First-principles data

CaFeO3 (Pnma), (001) surface, ending in 2 O over O | r2SCAN | surface formation energy 1.1 J m⁻²